DFT results

formula	space group	system	theory	result
Mg6GeO8	Fm-3m	-	r2SCAN+rVV10	calculated smallest direct gap 5.139 eV
intermetallic SrLiBi	P-6m2, no. 187	-	HSE	calculated smallest direct gap 0.935 eV; hole mass (harmonic mean over directions) 0.339 m_e; shear modulus (Hill average) 21.53 GPa; Young's modulus (Hill average) 52.21 GPa; elastic constant C11 72.29 GPa; elastic constant C12 16.80 GPa
cubic perovskite SnCaO<sub>3</sub>	-	-	DD-RSH-CAM	calculated smallest direct gap 6.194 eV
IBr<sub>3</sub>	P-1, no. 2	at 3 GPa	LDA	calculated smallest direct gap 0.771 eV
GaB<sub>3</sub>N<sub>2</sub>P<sub>2</sub>	-	2D sheet, -1% uniaxial strain in its plane, at right angles to a shortest lattice vector	GW (G₀W₀@r2SCAN)	calculated smallest direct gap 3.827 eV
Ca<sub>2</sub>SeF<sub>2</sub>	P-3m1, no. 164	on the lattice of Ca2SF2	GGA-PBEsol	calculated smallest direct gap 2.902 eV
AlSBr	P2<sub>1</sub>/m, no. 11	on the lattice of AlSCl	DD-RSH-CAM	calculated smallest direct gap 4.864 eV
layered monoclinic GeS<sub>2</sub>	-	-	r2SCANh+SOC	calculated smallest direct gap 3.414 eV